First-principles data

r2SCAN+rVV10//rev-vdW-DF2 run on reaction Ru(tmm)(CO)3* → Ru(CH2C(CH)CH2)(CO)3* + H* on Ru(10-15) precovered with 2.4 tmm per nm², 1.69 nm² cell, tmm: trimethylenemethane (remark: the same calculation in rev-vdW-DF2 missed its lab check on clean surfaces' barriers; the barrier may be far too high, as the path may not begin at the reactant's lowest pose) finished: transition-state energy referenced to the vapour-phase reactant = -3.10 eV, transition-state destabilization relative to the clean surface, both energies referenced to the gas (positive = less stable) = 1.59 eV
optB88-vdW//rev-vdW-DF2 run on dissociation of adsorbed HCHO into adsorbed CH2 and O on O-precovered Mo(110) (10.7 O atoms per nm²), 1.12 nm² cell (remark: the same calculation in rev-vdW-DF2 missed its lab check on clean surfaces' barriers; the layer has a lower arrangement that the search missed; any barrier to entering the layer is left out) finished: transition-state energy referenced to the vapour-phase reactant = -1.08 eV